DFT results

| formula | symmetry | case | method | remark | work function [eV] | expt. |
|---|---|---|---|---|---|---|
| Pd2Sn4Sb (0001) surface | #166 | 9.5 Å thin film | PBEsol | - | 4.20 | - |
| FeCo3 (10-10) surface | #164 | 4.2 Å thin film | HSE06 | - | 4.53 | - |
| FeIr2Pd (11-20) surface | #166 | 8.1 Å thin film | PBEsol | - | 4.80 | - |
| Ti6TaIn5 (010) surface | #65 | 13.1 Å thin film | PBEsol | - | 4.36 | - |
| LiCaCoH6 | - | thin film exposing the (110) face, t ≈ 9 Å, outermost H atoms replaced with Cl | vdW-DF2 | - | 4.13 | - |
| Pd8Au2Te | C2/m | (110) surface, 7.8 Å film | optB88-vdW | - | 5.20 | - |
| Nb2Ru | - | thin film exposing the (001) face, ~10 Å thick | PBEsol | - | 4.13 | - |
| Au6AgSn8 (0001) surface | #148 | 12.5 Å thin film | rev-vdW-DF2 | - | 4.27 | - |
| InAlTe3 | #160 | nanosheet, 1 layer thick | r2SCAN | doubtful | 5.40 | - |
| TiNbMo4 | Cmmm | (010) surface, 14.3 Å film | r2SCAN | - | 3.88 | - |
| CaIrInGa2Al (001) surface | #51 | 14.2 Å thin film | HSE06 | - | 3.13 | - |
| iridium (10-11) surface | #166 | 11.7 Å thin film | LDA | - | 5.80 | Ir (fcc, Fm-3m): work function = 5.27 eV (298 K) |
| Cr3Si4 (110) surface | #139 | 10.7 Å thin film | PBEsol | - | 4.54 | - |
| Mg2La3Ag | P4/mmm | (101) surface, 11.0 Å film | HSE06 | - | 2.83 | - |
| RuSn4 (110) surface | #68 | 11.0 Å thin film | r2SCAN | - | 4.34 | - |
| CoAgAl2 (110) surface | #225 | 6.4 Å thin film | WC | - | 4.53 | - |
| Zr2CoSi2 (010) surface | #12 | 3.8 Å thin film | HSE12s | - | 4.20 | - |
| Fe2Pt2PdNi | Cm | (010) surface, 3.8 Å film | HSE06 | - | 4.84 | - |
| MgRuNiGa (110) surface | #216 | 10.5 Å thin film | BEEF-vdW | - | 4.47 | - |
| NbCo3 | - | (0001) film, about 14 Å thick, with Rh for the outermost Co | HSE06 | - | 5.29 | - |
| FePt5Zn4 (110) surface | #123 | 4.0 Å thin film | HISS | - | 4.83 | - |
| Y4ZnC2Bi (11-20) surface | #187 | 9.1 Å thin film | PBEsol | - | 3.00 | - |
| RuIr4 (100) surface | #87 | 12.1 Å thin film | MGGAC | - | 5.04 | - |
| HfTiSi (010) surface | #62 | 9.1 Å thin film | PBEsol | - | 3.77 | - |